* TiNbCuRuAl4 (P-4m2): GGA-PBE mean atomic volume 15.2 Å^3/atom